Task: estimate the r2SCAN+D3(BJ) result for N replacing O (NO) in cubic Ra2YOsO6 (space group #225) (1 of 18 replaced) (remark: not the ground state).
Answer: substitution energy 3.79 eV

Q: What does MACE-MPA-0 (machine-learned potential) give for As replacing Nb (AsNb) in δ′-niobium mononitride (1 of 24 replaced)?
A: The substitution energy is 5.19 eV.

Task: estimate the PET-MAD-S 1.6 (machine-learned potential) result for In replacing Nb (InNb) in β-niobium subcarbide (1 of 18 replaced).
Answer: substitution energy 2.68 eV

Q: What does r²SCAN give for Se replacing S (SeS) in monoclinic RuPS (space group #14) (1 of 12 replaced)?
A: The substitution energy is 0.62 eV.

Q: What does HSE06 give for Ta replacing Zr (TaZr) (site 2 of 2) in orthorhombic ScHfZr2 (space group #62) (1 of 16 replaced)?
A: The substitution energy is 0.55 eV.

Q: What does r²SCAN give for F replacing O (FO) in tetragonal LaLuCu2O2Se2 (space group #99) (1 of 8 replaced)?
A: The substitution energy is 1.02 eV.

Task: estimate the PET-OMAD-S (machine-learned potential) result for Br substituting for Te (site 3 of 3) in a sheet of HfZr2Se3Te3 (1 in 9).
Answer: substitution energy -1.02 eV

Task: estimate the PET-OMat-S (machine-learned potential) result for Al replacing Si (AlSi) (next to 1 Si and 3 Sn) in monoclinic Sn3Si2 (space group #8) (1 of 12 replaced).
Answer: substitution energy -0.10 eV

Q: What does rev-vdW-DF2 give for Li replacing Mg (LiMg) in tetragonal MgCuIn4 (space group #140) (1 of 4 replaced) (remark: doubtful: it includes the strain energy of another functional's geometry)?
A: The substitution energy is -0.46 eV.

Q: What does SCAN give for Bi replacing Mo (BiMo) in trigonal molybdenum monophosphide (MoP) (space group #156) (1 of 18 replaced) (remark: doubtful: it includes the strain energy of another functional's geometry)?
A: The substitution energy is 6.32 eV.

Q: What does OFR2 give for Pd replacing Mg (PdMg) in wolframite-type magnesium molybdate (1 of 4 replaced) (remark: doubtful: it includes the strain energy of another functional's geometry)?
A: The substitution energy is 5.91 eV.

Task: estimate the PBEsol result for S substituting for Te (site 3 of 4) in Hg2Zn3SeTe4 (space group Cm) (1 in 12).
Answer: substitution energy -0.26 eV